First-principles data

r2SCAN+rVV10 predicts that a C atom (bonded to 3 H and C; one of 8 alike) of intact adsorbed Hf(OiPr)4 on hydroxylated (-111) surface of monoclinic HfO2 with 2.3 terminal and 2.3 bridging OH groups per nm² (at a coverage of 0.57/nm²) has an internuclear distance of the carbon-hydrogen bond of 1.09 angstrom, a carbon–carbon bond length of 1.52 angstrom and a perpendicular height above the outermost heavy atom of the adsorbate-free substrate of 1.9 angstrom.
r2SCAN+rVV10 predicts that a C atom (bonded to H and 2 C, and to Mo of the surface; C-C 1.43 to 1.45 Å, C-surface Mo 2.20 Å; one of 2 alike) of intact adsorbed SiPh(OMe)3 on bare Mo(110) (coverage 0.65 per nm²) has an internuclear distance of the carbon-hydrogen bond of 1.08 angstrom and a perpendicular height above the outermost heavy atom of the adsorbate-free substrate of 2.3 angstrom.